At the r2SCAN with HSE06 band edges level, Ag on the In site (AgIn) in AgInO8S2 (C2/m) (optimal growth conditions for forming the defect) (remark: further charges may be stable) shows an E_form at the VBM (q = -1) of 1.52 eV and an E_form at the VBM (q = -2) of 4.33 eV.